| Crystal | Method | Remark | Energy difference between substitutional Mg and the most stable state of Mg there [eV] | Relative energy of the substitutional Mg–vacancy pair on Mo sites, referenced to the most stable Mg state there [eV] |
|---|---|---|---|---|
| Mg diffusion in bulk bcc Mo | r2SCAN | this method missed its lab check | 0.00 | 2.92 |